At the MACE-MPA-0 (machine-learned potential) level, ordered Ti2Ge0.5Si0.5 (#187) shows a C44 of 70.59 GPa.
According to PET-OMat-S (machine-learned potential), TaWCo6 (P-6m2) has a C44 of 109.2 GPa, a ν_VRH of 0.281, a longitudinal wave speed cL in a polycrystal of 5.670 km/s, a transverse elastic wave velocity in the polycrystal of 3.127 km/s and a Debye temperature ΘD from the average sound velocity of 456.4 K.
According to PBEsol, LiPdIn2 (#225) has a C44 of 58.47 GPa, a ν_VRH of 0.328, a longitudinal wave speed cL in a polycrystal of 3.894 km/s, a transverse elastic wave velocity in the polycrystal of 1.969 km/s and a Debye temperature ΘD from the average sound velocity of 254.2 K.
According to MACE-MPA-0 (machine-learned potential), HfZrSn2O8 (#115) has a C44 of 15.96 GPa, a ν_VRH of 0.403, a longitudinal wave speed cL in a polycrystal of 5.668 km/s, a transverse elastic wave velocity in the polycrystal of 2.287 km/s and a Debye temperature ΘD from the average sound velocity of 316.6 K.
According to PBEsol, L12 TaCo3 (#221) has a C44 of 191.8 GPa.
According to PET-OMAD-S (machine-learned potential), Cu2CaSiTe4 (#121) has a C44 of 4.31 GPa, a ν_VRH of 0.430, a longitudinal wave speed cL in a polycrystal of 3.258 km/s, a transverse elastic wave velocity in the polycrystal of 1.145 km/s and a Debye temperature ΘD from the average sound velocity of 126.5 K.
According to SevenNet-l3i5 (machine-learned potential), Zr3Mo3GaSn (#146) has a C44 of 67.41 GPa.
According to PET-MAD-S 1.6 (machine-learned potential), wurtzite InAs has a C44 of 22.57 GPa, a ν_VRH of 0.294, a HV (empirical estimate) of 4.053 GPa, a longitudinal wave speed cL in a polycrystal of 4.076 km/s, a transverse elastic wave velocity in the polycrystal of 2.200 km/s and a Debye temperature ΘD from the average sound velocity of 239.6 K. As measured, InAs (F-43m) has a Poisson's ratio of 0.3, a Knoop hardness of 381 kgf/mm² (300 K), a longitudinal speed of sound of 4.35 km/s and a transverse speed of sound of 2.35 km/s. As measured, InAs (cubic, F-43m) has a Debye temperature of 248 K (300 K).
At the EAM (force field) level, CoPtAl (#156) (remark: doubtful: it relaxed to a cell whose proportions differ from the given one's by over 8%) shows a C44 of 49.94 GPa, a ν_VRH of 0.356, a longitudinal wave speed cL in a polycrystal of 4.750 km/s, a transverse elastic wave velocity in the polycrystal of 2.245 km/s and a Debye temperature ΘD from the average sound velocity of 312.8 K.
At the MACE-MPA-0 (machine-learned potential) level, Sr2PbNbO6 (#123) shows a C44 of 37.65 GPa.
At the PBE level, Re (Fm-3m) shows a C44 of 222.1 GPa, a direction-averaged Drude plasma frequency of 9.372 eV, a directionally averaged resistivity–mean free path product of 4.583 10⁻¹⁶ Ω m², a ν_VRH of 0.281, a longitudinal wave speed cL in a polycrystal of 5.454 km/s and a transverse elastic wave velocity in the polycrystal of 3.010 km/s. Experimentally, Re (P63/mmc) has a longitudinal speed of sound of 5.36 km/s (298 K). Experimentally, Re (hcp, P63/mmc) has a Poisson's ratio of 0.26 and a transverse speed of sound of 2930 m/s.
According to MACE-MPA-0 (machine-learned potential), WNbCSi (#160) has a C44 of 56.14 GPa, a ν_VRH of 0.343, a longitudinal wave speed cL in a polycrystal of 5.033 km/s, a transverse elastic wave velocity in the polycrystal of 2.459 km/s and a Debye temperature ΘD from the average sound velocity of 346.3 K.
According to PET-OMat-S (machine-learned potential), MgCd2CuS4 (#156) has a C44 of 12.55 GPa, a ν_VRH of 0.373, a longitudinal wave speed cL in a polycrystal of 4.415 km/s, a transverse elastic wave velocity in the polycrystal of 1.987 km/s and a Debye temperature ΘD from the average sound velocity of 233.8 K.
At the PET-OMAD-S+D3(BJ) (machine-learned potential) level, ordered Cd0.5Zn0.5S (#156) shows a C44 of 18.68 GPa, a ν_VRH of 0.357, a longitudinal wave speed cL in a polycrystal of 4.619 km/s, a transverse elastic wave velocity in the polycrystal of 2.175 km/s and a Debye temperature ΘD from the average sound velocity of 263.1 K.
At the LDA level, MgSnN2 (#160) shows a C44 of 51.82 GPa.
According to PET-OMat-S+D3(BJ) (machine-learned potential), ordered Hf0.5Zr0.5S2 (#156) has a C44 of 10.46 GPa and a ν_VRH of 0.240.
According to PET-OMat-S (machine-learned potential), NaCuSe (P4/nmm) has a C44 of 20.30 GPa, a ν_VRH of 0.292, a longitudinal wave speed cL in a polycrystal of 3.771 km/s, a transverse elastic wave velocity in the polycrystal of 2.042 km/s and a Debye temperature ΘD from the average sound velocity of 253.5 K.
According to PET-OMat-S+D3(BJ) (machine-learned potential), CdSiN2 (#160) has a C44 of 45.95 GPa.
At the PET-OMAD-S (machine-learned potential) level, CsBa2Br5 (#140) shows a C44 of 5.31 GPa, a ν_VRH of 0.244, a longitudinal wave speed cL in a polycrystal of 2.314 km/s, a transverse elastic wave velocity in the polycrystal of 1.347 km/s and a Debye temperature ΘD from the average sound velocity of 134.1 K.
According to PET-OMat-S (machine-learned potential), PtIrNi2Si2 (#156) has a C44 of 48.35 GPa, a ν_VRH of 0.355, a longitudinal wave speed cL in a polycrystal of 4.534 km/s, a transverse elastic wave velocity in the polycrystal of 2.148 km/s and a Debye temperature ΘD from the average sound velocity of 302.8 K.
At the MACE-MPA-0+D3(BJ) (machine-learned potential) level, LaSc2N3 (#164) shows a C44 of 113.7 GPa.
According to GFN1-xTB (tight binding), 4H-Si has a C44 of 37.79 GPa, a ν_VRH of 0.270, a HV (empirical estimate) of 6.853 GPa, a longitudinal wave speed cL in a polycrystal of 8.241 km/s, a transverse elastic wave velocity in the polycrystal of 4.627 km/s and a Debye temperature ΘD from the average sound velocity of 547.1 K. Experimentally, Si (Fd-3m) has a Vickers hardness of 11.7 GPa (175 g load), a longitudinal speed of sound of 9 km/s (anisotropic), a transverse speed of sound of 5.39 km/s (single crystal) and a Debye temperature of 640 K. Experimentally, Si (phase not stated) has a Poisson's ratio of 0.22 (isotropic average).
According to LDA, rocksalt NbC has a C44 of 183.5 GPa, a ν_VRH of 0.224, a longitudinal wave speed cL in a polycrystal of 8.971 km/s, a transverse elastic wave velocity in the polycrystal of 5.354 km/s and a Debye temperature ΘD from the average sound velocity of 795.4 K. In experiments on it, the C44 is 150 GPa (rock salt, single crystal), the Poisson's ratio is 0.22 (298 K) and the Debye temperature is 740 K (NaCl type, from elastic constants).
According to PET-OMAD-S (machine-learned potential), SiGe11 (#156) has a C44 of 37.78 GPa, a ν_VRH of 0.236, a HV (empirical estimate) of 6.526 GPa, a longitudinal wave speed cL in a polycrystal of 4.960 km/s, a transverse elastic wave velocity in the polycrystal of 2.914 km/s and a Debye temperature ΘD from the average sound velocity of 340.7 K.